DFT results

Q: What does DFT-PBE give for a neutral Ni-on-Si antisite (next to 2 Ir, 4 Ni and 6 Si) in IrNiSi2 (space group Pmm2) (32-atom cell)?
A: The D(E) averaged from about 0.4 eV below to about 0.4 eV above EF is 0.392 states/eV per atom.

Q: What does DFT-PBEsol give for Ti substituting for Hf in HfZr3N4 (space group Pm-3m) (1 in 4)?
A: The D(E) averaged from about 0.4 eV below to about 0.4 eV above EF is 0.312 states/eV per atom.

Q: What does rev-vdW-DF2 give for the Zn_Ge defect in TiRuGe (space group No. 129) (1 in every 8 substituted)?
A: The D(E) averaged from about 0.4 eV below to about 0.4 eV above EF is 0.578 states/eV per atom.

Task: estimate the WC result for the Sc_Zr defect in ZrNbSi2 (space group No. 26) (Sc doping level: 25%).
Answer: D(E) averaged from about 0.4 eV below to about 0.4 eV above EF 0.451 states/eV per atom